First-principles data

| Crystal | Space group | Case | Functional | Remark | Result |
|---|---|---|---|---|---|
| amorphous Al2O3 between Mo(110) electrodes with 6.2 more O per nm² | - | Mo atom (bonded to 2 O at 2.06 to 2.15 Å and 6 Mo at 2.51 to 3.19 Å; in the electrode's outer plane) in a stack | LAK ΔSCF on r²SCAN geometries | atoms' shifts narrowly missed their lab check; one small model of the interface; the stack has a lower, rebuilt form | Mo 3d5/2 core-level binding energy referenced to EF and calibrated against one experimental peak 228.46 eV; Mo 3d core-level shift relative to the mean binding energy inside the electrode 0.34 eV |
| Ru adatom on a pseudomorphic monolayer of Ag on Ru(0001) | - | - | RPBE | not checked against measurements; the search for paths was incomplete; a saddle lies slightly off the traced path; the added element's arrangement is assumed | lowest hopping diffusion barrier 0.068 eV; E_exch, barrier for swapping with a top-layer atom 0.381 eV |
| gas-phase reaction NbI2 → NbI + I | - | - | ωB97M-V//PBE0-D3(BJ) | not checked against measurements; unsure, as CCSD(T) disagrees | bond dissociation enthalpy at 298 K 326.7 kJ/mol; Gibbs free energy change of the reaction at 298 K and 1 bar 293 kJ/mol; Gibbs free energy change of the reaction at 500 K and 1 bar 268 kJ/mol; Gibbs free energy change of the reaction at 700 K and 1 bar 243 kJ/mol |
| amorphous SiO2 with 4.1 F per nm² | - | - | PBEsol ΔSCF on r²SCAN+rVV10 geometries | its lab check passed, but had no case like this; one small patch, and a learned potential made the glass; the surface is metastable, as it has a lower form | vacuum-referenced Si 2p3/2 XPS binding energy of the interior component at a depth of roughly 5 Å (calibrated to a single measured peak) 109.25 eV; vacuum-referenced O 1s XPS binding energy of the interior component at a depth of roughly 5 Å (calibrated to a single measured peak) 538.77 eV |
| ZnInGaO₄ | R3m | Sn substitutional on In, ordered model, charge +1, no free-carrier scattering, 1e20 defects/cm³ | PBEsol (partly with r²SCAN force constants) + T-matrix and Boltzmann transport | the same calculation in r2SCAN missed its lab check on dopants that give free carriers; the defect's scattering is probably a little low; the real, disordered material conducts heat much less well | phonon thermal conductivity normal to the c-axis at room temperature 24.8 W/mK; κph(300 K) along c 18.3 W/mK |
| Sn:Hf₀.₅Zr₀.₅O₂ in the non-polar Pbcn phase, 18.8% Sn on cation sites | - | stress-free, one quasi-random Hf13Zr13Sn6O64 cell | LDA | not checked against measurements | ΔE vs. Pca2_1 67.1 meV per formula unit |
| 0°-aligned BN/BN bilayer (bottom layer Ab, top layer Bc) | - | at -4% biaxial strain, sites lettered from the bottom, anions in capitals | LDA | not checked against measurements | E_VBM − E_vac (top side) -5.821 eV; CB edge position vs. top vacuum level -1.273 eV |
| amorphous In-Ga-Zn oxide (In:Ga:Zn = 2:1:2) | - | O atom (neighbours Zn at 1.95 Å (which has 4 O), In at 2.07 Å (6 O), In at 2.12 Å (5 O); 2.42 Å from the defect) at an O vacancy holding two H (charge +1; as two H on metals; the missing O was bonded to 3 In and 1 Zn; nearest metals In at 2.0 Å, Zn at 2.1 Å, In at 2.3 Å, In at 2.5 Å and Zn at 3.6 Å) | LAK on r²SCAN geometries | a learned potential made the glass; the structure isn't a minimum in HSE06; this form is never the stable one in HSE06 | ¹⁷O isotropic hyperfine coupling constant -30.2 MHz; smallest-magnitude principal value of the ¹⁷O hyperfine tensor -9.0 MHz; intermediate-magnitude ¹⁷O A-tensor principal component -9.4 MHz; ¹⁷O hyperfine coupling Azz (largest-magnitude principal value) -72.2 MHz |
| the reaction N2H4* → 2 NH2* on Ir(111) precovered with 7.8 NH per nm² | - | 1.03 nm² cell | RPBE//rev-vdW-DF2 | the barrier may be too high, as the path starts above the reactants' lowest state; the layer rearranges into a higher form than its reference, and a lower one may exist | reverse activation barrier from the separately adsorbed products 1.50 eV; transition-state energy relative to that on the clean surface, both referenced to the gas phase 1.57 eV |
| amorphous In-Ga-Zn oxide (In:Ga:Zn = 2:1:1) | - | Ga atom (neighbours O at 1.83, 1.87 and 1.89 Å; H at 1.60 Å; nearest metal Ga at 3.14 Å; 1.6 Å from the defect) at interstitial H (charge -1; as H on metal; nearest metals Ga at 1.6 Å, In at 2.1 Å, Ga at 2.9 Å, Ga at 3.3 Å and Ga at 3.7 Å) | HSE06 ΔSCF on r²SCAN geometries | not checked against measurements; a learned potential made the glass; usually not the lowest form at this charge; includes a lasting rearrangement of the glass; without the cell's charged background, about 0.2 eV higher per unit of positive charge | Ga 2p core-level binding energy shift relative to the Ga average in the defect-free film -0.35 eV |
| AlBrCl₂(ads) on Al₃Ta(110) with Al termination | - | - | RPBE//rev-vdW-DF2 | the same calculation in rev-vdW-DF2 missed its lab check on binding energies | Gibbs adsorption energy within the harmonic approximation at 200 °C and 10 Pa -0.13 eV; Gibbs adsorption energy within the harmonic approximation at 300 °C and 10 Pa 0.13 eV; Gibbs adsorption energy within the harmonic approximation at 400 °C and 10 Pa 0.39 eV |
| elementary step Mo(NH₂)F₄* → Mo(NH)F₄* + H* on β-Mo₂N(001) (Mo/N termination) | - | - | RPBE//rev-vdW-DF2 | this method puts whole depositions too far uphill | surface reaction energy ΔE, each adsorbate in its own cell 0.08 eV |
| Os | P6₃/mmc | Ag on Os's site at the I2 stacking fault on (0001) | r²SCAN | - | net atomic charge of Ag from Bader analysis, site nearest the fault plane 0.00 e; distance between silver and its closest atom, for Ag on the site nearest the fault plane 2.759 Å; Bader charge on Ag in the bulk-like region far from the fault 0.00 e; distance between Ag and its closest neighboring atom, far from the fault 2.728 Å; relaxation volume at a bulk-like site far from the fault plane 2.3 Å³ |
| gaseous AsH2(SiMe3) | - | name: (trimethylsilyl)arsine | binary-encounter-Bethe (BEB) theory on Hartree-Fock orbitals with an ωB97M-V threshold | not checked against measurements | kiz (Maxwellian, Te = 2 eV) 5.4e-16 m³/s; kiz (Maxwellian, Te = 3 eV) 4.1e-15 m³/s; kiz (Maxwellian, Te = 5 eV) 2.5e-14 m³/s; kiz (Maxwellian, Te = 10 eV) 1.2e-13 m³/s |
| the gas-phase dissociative ionization e⁻ + Al(allyl)3 → Al(allyl)2⁺ + allyl + 2 e⁻ | - | - | PBE0-D3(BJ)//ωB97X-D3(BJ) | not checked against measurements | thermodynamic threshold energy at 0 K 8.40 eV |
| gas-phase reaction TeMe(vinyl) → TeMe + vinyl | - | - | ωB97M-V//PBE0-D3(BJ) in PySCF | not checked against measurements; spin-orbit coupling is treated only roughly | bond dissociation enthalpy at 298 K 253.5 kJ/mol |
| silicon vacancy on the Pd/Si-terminated (112̄1) face of Pd₂Si in the Fe₂P structure | - | top atoms shifted to the lowest form found in the cut's own cell | PBEsol | the same calculation in r2SCAN missed its lab check on pure metals' adatoms; may depend on the cell's size; may not be converged with the cell's size; the crystal distorts easily, so it may depend on the cell | diffusion barrier Em perpendicular to [112̄] 1.82 eV; E_f + Em, diffusion ⊥ [112̄], stoichiometric, 300 °C 2.75 eV |
| a-In–Ga–Zn–O with cation ratio In:Ga:Zn = 5:1:6 | - | O atom (bonded to 4 In at 2.09 to 2.45 Å), defect-free, quenched sample 3 | r²SCAN with semicore states | such values missed their lab check; a learned potential made the glass | C_Q(¹⁷O) -2.49 MHz |
| t-ZrO₂ | - | Ir substitutional on Zr, with the pure elements as reservoirs | rev-vdW-DF2 with HSE06 band edges | not checked against measurements | E_form (EF at midgap) 10.11 eV; stable charge state q at midgap EF 0.00 e |
| TiO₂:Sn (α-PbO₂ structure, 7 Sn_Ti in the 8-f.u. cell) | - | one quasi-random cell, stress-free | PBEsol | the same calculation in r2SCAN+rVV10 missed its lab check; these methods wrongly put other TiO2 phases below rutile; the α-PbO2-type cell's phonons weren't tested | total energy referenced to the rutile polymorph 19.2 meV per formula unit |
| clean (110) surface of molybdenum | - | reaction [C4H9S]* + Ru(tmm)(CO)3 → [C4H9S]Ru(tmm)(CO)2* + CO (Ru(tmm)(CO)3 = tricarbonyl(trimethylenemethane)ruthenium) at a full inhibitor layer of butanethiol (bound by BuSH → C4H9S* + ½ H2; 5.9 per nm²), less one molecule per cell,, 1.54 nm² cell | optB88-vdW//r²SCAN+rVV10 | not checked against measurements; the separated products may be too high | reaction energy to the fully separated products, referenced to the separated reactants 1.21 eV |
| B substituting for Si at the tetragonal MoSi₂(110)/Ta-terminated WC-type TaN(0001) coincidence interface | - | one solute atom per 0.71 nm², matched at 4:9 surface cells, rotated by 0.1°, TaN strained by 2.8% and 2.5% | r²SCAN | not checked against measurements; an idealized interface, with no sites tried inside the TaN | E_seg,min (from a substitutional site in bulk MoSi₂, negative if bound) -1.15 eV |
| second intermediate in the aqueous oxidation of the In-P bond of InCl2(H2O)-PH2 (a cluster model of InP) by H2O2 | - | 3 further explicit waters, etchant at 1 mol/L, multistep oxidation; at this point: with the bond whole and a new group other than water on the metal | ωB97M-V/SMD//B3LYP-D4 | - | Wiberg bond index of the In–P bond to the leaving group 0.47; q_IAO(central In) 1.19 e; leaving P atom charge (IAO) 0.21 e |
| zinc-blende GeSi | - | Cd substitutional on Si, with the pure elements as reservoirs | rev-vdW-DF2 with HSE06 band edges | not checked against measurements | E_form (EF at midgap) 1.79 eV; stable charge state q at midgap EF -1 e |